Relaxed structures from a DFT study of Al(acac)(CH3) adsorbed on Rh(100)

They can include metastable forms and reference structures, such as a clean host or a free molecule. Learned potentials proposed many of the starting structures, and made any amorphous part.

A slab (AlC6H10O2Rh80), relaxed in rev-vdW-DF2 with the first 48 atoms held:
99
Lattice="10.7803 0 0 0 10.7803 0 0 0 25" pbc="T T F"
Rh 0 0 6
Rh 2.695 0 6
Rh 5.39 0 6
Rh 8.085 0 6
Rh 0 2.695 6
Rh 2.695 2.695 6
Rh 5.39 2.695 6
Rh 8.085 2.695 6
Rh 0 5.39 6
Rh 2.695 5.39 6
Rh 5.39 5.39 6
Rh 8.085 5.39 6
Rh 0 8.085 6
Rh 2.695 8.085 6
Rh 5.39 8.085 6
Rh 8.085 8.085 6
Rh 1.347 1.347 7.906
Rh 4.043 1.347 7.906
Rh 6.738 1.347 7.906
Rh 9.433 1.347 7.906
Rh 1.347 4.043 7.906
Rh 4.043 4.043 7.906
Rh 6.738 4.043 7.906
Rh 9.433 4.043 7.906
Rh 1.347 6.738 7.906
Rh 4.043 6.738 7.906
Rh 6.738 6.738 7.906
Rh 9.433 6.738 7.906
Rh 1.347 9.433 7.906
Rh 4.043 9.433 7.906
Rh 6.738 9.433 7.906
Rh 9.433 9.433 7.906
Rh 0 0 9.811
Rh 2.695 0 9.811
Rh 5.39 0 9.811
Rh 8.085 0 9.811
Rh 0 2.695 9.811
Rh 2.695 2.695 9.811
Rh 5.39 2.695 9.811
Rh 8.085 2.695 9.811
Rh 0 5.39 9.811
Rh 2.695 5.39 9.811
Rh 5.39 5.39 9.811
Rh 8.085 5.39 9.811
Rh 0 8.085 9.811
Rh 2.695 8.085 9.811
Rh 5.39 8.085 9.811
Rh 8.085 8.085 9.811
Rh 1.339 1.332 11.748
Rh 4.038 1.347 11.73
Rh 6.742 1.336 11.733
Rh 9.444 1.352 11.723
Rh 1.348 4.043 11.729
Rh 4.039 4.043 11.726
Rh 6.726 4.043 11.716
Rh 9.434 4.043 11.719
Rh 4.038 6.738 11.73
Rh 6.742 6.749 11.732
Rh 9.443 6.734 11.723
Rh 1.338 6.753 11.748
Rh 1.345 9.433 11.747
Rh 4.045 9.433 11.729
Rh 6.752 9.433 11.749
Rh 9.433 9.433 11.749
Rh 8.078 2.723 13.532
Rh 10.777 2.708 13.549
Rh 8.078 5.362 13.531
Rh 10.776 5.376 13.549
Rh 2.705 0.002 13.554
Rh 8.041 0.07 13.611
Rh 2.693 2.695 13.553
Rh 5.385 2.695 13.552
Rh 2.693 5.39 13.553
Rh 5.385 5.39 13.552
Rh 8.041 8.015 13.611
Rh 2.704 8.084 13.554
Rh 5.378 8.091 13.569
Rh 5.378 10.775 13.57
Rh 10.761 0.023 13.673
Rh 10.761 8.062 13.676
Al 7.364 9.434 15.647
C 10.676 9.425 15.64
O 8.638 0.006 15.695
O 8.631 8.075 15.695
C 10.014 8.13 15.672
C 10.021 10.725 15.67
H 0.922 9.422 16.015
H 10.278 2.033 16.132
H 10.26 6.038 16.125
H 0.952 1.034 16.438
H 0.939 7.03 16.439
C 10.636 1.053 16.491
C 10.622 7.016 16.49
H 5.444 8.567 17.094
C 6.116 9.436 17.147
H 5.496 10.345 17.134
H 10.321 0.945 17.546
H 10.305 7.12 17.544
H 6.663 9.398 18.103

A slab (AlC6H10O2Rh80), relaxed in rev-vdW-DF2 with the first 48 atoms held:
99
Lattice="10.7803 0 0 0 10.7803 0 0 0 25" pbc="T T F"
Rh 0 0 6
Rh 2.695 0 6
Rh 5.39 0 6
Rh 8.085 0 6
Rh 0 2.695 6
Rh 2.695 2.695 6
Rh 5.39 2.695 6
Rh 8.085 2.695 6
Rh 0 5.39 6
Rh 2.695 5.39 6
Rh 5.39 5.39 6
Rh 8.085 5.39 6
Rh 0 8.085 6
Rh 2.695 8.085 6
Rh 5.39 8.085 6
Rh 8.085 8.085 6
Rh 1.347 1.347 7.906
Rh 4.043 1.347 7.906
Rh 6.738 1.347 7.906
Rh 9.433 1.347 7.906
Rh 1.347 4.043 7.906
Rh 4.043 4.043 7.906
Rh 6.738 4.043 7.906
Rh 9.433 4.043 7.906
Rh 1.347 6.738 7.906
Rh 4.043 6.738 7.906
Rh 6.738 6.738 7.906
Rh 9.433 6.738 7.906
Rh 1.347 9.433 7.906
Rh 4.043 9.433 7.906
Rh 6.738 9.433 7.906
Rh 9.433 9.433 7.906
Rh 0 0 9.811
Rh 2.695 0 9.811
Rh 5.39 0 9.811
Rh 8.085 0 9.811
Rh 0 2.695 9.811
Rh 2.695 2.695 9.811
Rh 5.39 2.695 9.811
Rh 8.085 2.695 9.811
Rh 0 5.39 9.811
Rh 2.695 5.39 9.811
Rh 5.39 5.39 9.811
Rh 8.085 5.39 9.811
Rh 0 8.085 9.811
Rh 2.695 8.085 9.811
Rh 5.39 8.085 9.811
Rh 8.085 8.085 9.811
Rh 1.351 1.348 11.747
Rh 4.043 1.348 11.749
Rh 6.724 1.347 11.749
Rh 9.431 1.347 11.729
Rh 1.356 4.027 11.748
Rh 4.032 4.047 11.723
Rh 6.734 4.031 11.733
Rh 9.438 4.042 11.73
Rh 1.347 6.738 11.729
Rh 4.041 6.738 11.719
Rh 6.749 6.738 11.716
Rh 9.436 6.738 11.726
Rh 1.356 9.448 11.748
Rh 4.032 9.429 11.723
Rh 6.733 9.444 11.733
Rh 9.437 9.433 11.73
Rh 2.699 5.404 13.549
Rh 5.397 5.418 13.531
Rh 2.699 8.072 13.549
Rh 5.397 8.057 13.531
Rh 8.097 0.005 13.57
Rh 8.097 2.69 13.57
Rh 10.771 2.697 13.554
Rh 5.434 2.765 13.611
Rh 0.002 5.39 13.553
Rh 8.091 5.39 13.552
Rh 0.002 8.085 13.553
Rh 8.091 8.085 13.552
Rh 5.434 10.71 13.611
Rh 10.771 10.779 13.554
Rh 2.715 2.718 13.675
Rh 2.715 10.758 13.674
Al 6.111 1.347 15.646
C 2.8 1.351 15.639
C 3.457 0.052 15.671
C 3.459 2.648 15.671
O 4.842 2.704 15.695
O 4.84 10.773 15.695
H 1.774 1.352 16.015
H 3.209 4.739 16.127
H 3.203 8.743 16.13
H 1.752 3.743 16.439
H 1.747 9.74 16.437
C 2.849 3.76 16.49
C 2.844 9.723 16.491
H 7.979 0.435 17.131
C 7.361 1.345 17.145
H 8.034 2.213 17.092
H 3.166 3.655 17.544
H 3.158 9.83 17.545
H 6.815 1.383 18.102

A slab (AlC6H10O2Rh80), relaxed in rev-vdW-DF2 with the first 48 atoms held:
99
Lattice="10.7803 0 0 0 10.7803 0 0 0 25" pbc="T T F"
Rh 0 0 6
Rh 2.695 0 6
Rh 5.39 0 6
Rh 8.085 0 6
Rh 0 2.695 6
Rh 2.695 2.695 6
Rh 5.39 2.695 6
Rh 8.085 2.695 6
Rh 0 5.39 6
Rh 2.695 5.39 6
Rh 5.39 5.39 6
Rh 8.085 5.39 6
Rh 0 8.085 6
Rh 2.695 8.085 6
Rh 5.39 8.085 6
Rh 8.085 8.085 6
Rh 1.347 1.347 7.906
Rh 4.043 1.347 7.906
Rh 6.738 1.347 7.906
Rh 9.433 1.347 7.906
Rh 1.347 4.043 7.906
Rh 4.043 4.043 7.906
Rh 6.738 4.043 7.906
Rh 9.433 4.043 7.906
Rh 1.347 6.738 7.906
Rh 4.043 6.738 7.906
Rh 6.738 6.738 7.906
Rh 9.433 6.738 7.906
Rh 1.347 9.433 7.906
Rh 4.043 9.433 7.906
Rh 6.738 9.433 7.906
Rh 9.433 9.433 7.906
Rh 0 0 9.811
Rh 2.695 0 9.811
Rh 5.39 0 9.811
Rh 8.085 0 9.811
Rh 0 2.695 9.811
Rh 2.695 2.695 9.811
Rh 5.39 2.695 9.811
Rh 8.085 2.695 9.811
Rh 0 5.39 9.811
Rh 2.695 5.39 9.811
Rh 5.39 5.39 9.811
Rh 8.085 5.39 9.811
Rh 0 8.085 9.811
Rh 2.695 8.085 9.811
Rh 5.39 8.085 9.811
Rh 8.085 8.085 9.811
Rh 1.346 1.347 11.719
Rh 4.054 1.347 11.716
Rh 6.741 1.347 11.726
Rh 9.432 1.348 11.729
Rh 1.337 4.039 11.723
Rh 6.742 4.043 11.73
Rh 4.038 4.054 11.733
Rh 9.442 4.058 11.748
Rh 1.348 6.738 11.749
Rh 4.029 6.738 11.749
Rh 6.736 6.738 11.729
Rh 9.436 6.738 11.748
Rh 1.337 9.437 11.723
Rh 4.038 9.421 11.733
Rh 6.742 9.433 11.73
Rh 9.441 9.417 11.748
Rh 0.004 0.014 13.549
Rh 2.702 0.028 13.531
Rh 0.004 2.681 13.549
Rh 2.702 2.667 13.531
Rh 5.396 0 13.552
Rh 8.087 0 13.553
Rh 5.396 2.695 13.552
Rh 8.087 2.695 13.553
Rh 2.739 5.32 13.611
Rh 5.402 5.395 13.57
Rh 8.076 5.388 13.554
Rh 5.402 8.08 13.57
Rh 8.076 8.087 13.555
Rh 2.739 8.155 13.611
Rh 0.02 5.367 13.675
Rh 0.02 8.108 13.674
C 0.105 6.737 15.64
Al 3.417 6.737 15.646
C 0.764 5.439 15.672
O 2.147 5.382 15.695
C 0.763 8.035 15.671
O 2.146 8.093 15.695
H 9.859 6.736 16.015
H 0.513 3.349 16.129
H 0.512 10.124 16.129
H 9.836 4.345 16.439
H 9.835 9.129 16.438
C 0.153 4.328 16.491
C 0.152 9.145 16.491
H 5.301 5.838 17.12
C 4.667 6.736 17.145
H 5.326 7.616 17.102
H 0.469 4.434 17.545
H 0.467 9.039 17.545
H 4.122 6.754 18.102

A slab (AlC6H10O2Rh80), relaxed in rev-vdW-DF2 with the first 48 atoms held:
99
Lattice="10.7803 0 0 0 10.7803 0 0 0 25" pbc="T T F"
Rh 0 0 6
Rh 2.695 0 6
Rh 5.39 0 6
Rh 8.085 0 6
Rh 0 2.695 6
Rh 2.695 2.695 6
Rh 5.39 2.695 6
Rh 8.085 2.695 6
Rh 0 5.39 6
Rh 2.695 5.39 6
Rh 5.39 5.39 6
Rh 8.085 5.39 6
Rh 0 8.085 6
Rh 2.695 8.085 6
Rh 5.39 8.085 6
Rh 8.085 8.085 6
Rh 1.347 1.347 7.906
Rh 4.043 1.347 7.906
Rh 6.738 1.347 7.906
Rh 9.433 1.347 7.906
Rh 1.347 4.043 7.906
Rh 4.043 4.043 7.906
Rh 6.738 4.043 7.906
Rh 9.433 4.043 7.906
Rh 1.347 6.738 7.906
Rh 4.043 6.738 7.906
Rh 6.738 6.738 7.906
Rh 9.433 6.738 7.906
Rh 1.347 9.433 7.906
Rh 4.043 9.433 7.906
Rh 6.738 9.433 7.906
Rh 9.433 9.433 7.906
Rh 0 0 9.811
Rh 2.695 0 9.811
Rh 5.39 0 9.811
Rh 8.085 0 9.811
Rh 0 2.695 9.811
Rh 2.695 2.695 9.811
Rh 5.39 2.695 9.811
Rh 8.085 2.695 9.811
Rh 0 5.39 9.811
Rh 2.695 5.39 9.811
Rh 5.39 5.39 9.811
Rh 8.085 5.39 9.811
Rh 0 8.085 9.811
Rh 2.695 8.085 9.811
Rh 5.39 8.085 9.811
Rh 8.085 8.085 9.811
Rh 4.034 1.355 11.718
Rh 6.743 1.361 11.733
Rh 1.349 4.044 11.722
Rh 4.045 4.045 11.724
Rh 6.749 4.044 11.743
Rh 1.346 6.74 11.726
Rh 4.05 6.734 11.718
Rh 6.751 6.745 11.738
Rh 9.433 6.747 11.742
Rh 1.358 9.424 11.721
Rh 4.045 9.428 11.716
Rh 6.733 9.421 11.707
Rh 9.44 9.434 11.735
Rh 1.319 1.327 11.755
Rh 9.422 1.352 11.762
Rh 9.428 4.037 11.757
Rh 2.722 0 13.538
Rh 5.361 0 13.523
Rh 7.984 0.008 13.54
Rh 2.688 2.701 13.546
Rh 5.366 2.702 13.544
Rh 0.008 5.378 13.549
Rh 2.731 8.069 13.535
Rh 0.003 2.686 13.573
Rh 2.699 5.386 13.55
Rh 5.395 5.401 13.551
Rh 8.084 5.435 13.555
Rh 0.045 8.021 13.592
Rh 5.406 8.088 13.553
Rh 8.067 2.772 13.732
Rh 8.141 8.184 13.69
Rh 0.087 10.768 13.745
Al 9.243 1.309 15.354
C 10.313 9.352 15.393
C 8.829 9.242 15.534
H 0.074 8.38 15.589
O 8.211 10.49 15.604
H 7.292 3.591 15.762
C 0.31 10.48 15.94
H 2.174 9.357 16
C 7.995 2.795 16.062
H 2.332 0.341 16.316
O 10.485 0.755 16.526
H 8.758 7.309 16.521
H 7.212 8.211 16.537
C 1.699 10.234 16.467
C 8.306 8.306 16.606
H 7.398 2.081 16.657
H 8.759 3.287 16.686
H 8.554 8.727 17.599
H 1.624 10.064 17.556

A slab (AlC6H10O2Rh80), relaxed in rev-vdW-DF2 with the first 48 atoms held:
99
Lattice="10.7803 0 0 0 10.7803 0 0 0 25" pbc="T T F"
Rh 0 0 6
Rh 2.695 0 6
Rh 5.39 0 6
Rh 8.085 0 6
Rh 0 2.695 6
Rh 2.695 2.695 6
Rh 5.39 2.695 6
Rh 8.085 2.695 6
Rh 0 5.39 6
Rh 2.695 5.39 6
Rh 5.39 5.39 6
Rh 8.085 5.39 6
Rh 0 8.085 6
Rh 2.695 8.085 6
Rh 5.39 8.085 6
Rh 8.085 8.085 6
Rh 1.347 1.347 7.906
Rh 4.043 1.347 7.906
Rh 6.738 1.347 7.906
Rh 9.433 1.347 7.906
Rh 1.347 4.043 7.906
Rh 4.043 4.043 7.906
Rh 6.738 4.043 7.906
Rh 9.433 4.043 7.906
Rh 1.347 6.738 7.906
Rh 4.043 6.738 7.906
Rh 6.738 6.738 7.906
Rh 9.433 6.738 7.906
Rh 1.347 9.433 7.906
Rh 4.043 9.433 7.906
Rh 6.738 9.433 7.906
Rh 9.433 9.433 7.906
Rh 0 0 9.811
Rh 2.695 0 9.811
Rh 5.39 0 9.811
Rh 8.085 0 9.811
Rh 0 2.695 9.811
Rh 2.695 2.695 9.811
Rh 5.39 2.695 9.811
Rh 8.085 2.695 9.811
Rh 0 5.39 9.811
Rh 2.695 5.39 9.811
Rh 5.39 5.39 9.811
Rh 8.085 5.39 9.811
Rh 0 8.085 9.811
Rh 2.695 8.085 9.811
Rh 5.39 8.085 9.811
Rh 8.085 8.085 9.811
Rh 4.044 1.349 11.722
Rh 6.74 1.346 11.726
Rh 9.424 1.358 11.721
Rh 1.355 4.034 11.718
Rh 4.045 4.045 11.724
Rh 6.734 4.05 11.718
Rh 9.428 4.045 11.716
Rh 1.361 6.743 11.733
Rh 4.044 6.749 11.743
Rh 9.421 6.732 11.707
Rh 6.745 6.751 11.737
Rh 6.747 9.433 11.742
Rh 9.434 9.44 11.735
Rh 1.327 1.319 11.755
Rh 1.352 9.422 11.762
Rh 4.037 9.428 11.757
Rh 5.378 0.008 13.549
Rh 0 2.722 13.538
Rh 2.701 2.688 13.546
Rh 8.069 2.731 13.535
Rh 0 5.361 13.523
Rh 2.702 5.366 13.544
Rh 0.008 7.984 13.54
Rh 2.686 0.003 13.573
Rh 8.021 0.044 13.592
Rh 5.386 2.699 13.551
Rh 5.402 5.395 13.551
Rh 8.088 5.406 13.553
Rh 5.435 8.084 13.555
Rh 10.767 0.087 13.745
Rh 2.772 8.067 13.732
Rh 8.185 8.141 13.69
Al 1.309 9.244 15.354
C 9.351 10.31 15.393
C 9.243 8.827 15.535
H 8.378 0.07 15.59
O 10.492 8.211 15.604
H 3.63 7.338 15.764
C 10.478 0.309 15.94
H 9.35 2.17 16
C 2.795 7.996 16.062
H 0.334 2.334 16.314
C 10.228 1.698 16.466
H 8.216 7.207 16.537
H 7.311 8.751 16.523
O 0.754 10.486 16.525
H 2.097 7.362 16.637
C 8.309 8.3 16.607
H 3.247 8.77 16.706
H 10.059 1.623 17.556
H 8.73 8.549 17.6
